1. the gas-phase dissociation In(OH)2 → In(OH) + OH: PBE0-D3(BJ)//ωB97X-D3(BJ) (remark: not checked against measurements) energy required to break the bond at T = 0 K 1.72 eV
2. gas-phase dissociation AlH2(hmds) → AlH2 + hmds, hmds: bis(trimethylsilyl)amido: r2SCAN-D4//ωB97X-D3(BJ) (remark: not checked against measurements) energy required to break the bond at T = 0 K 4.48 eV